First-principles data

Calculations on Cl at an interstitial site (Clᵢ) in CaSi (space group Cmcm) with RPBE + defect scattering theory (remark: not checked against measurements) yield a residual resistivity in the dilute limit (averaged over directions) of 17.9 μΩ cm per at.%.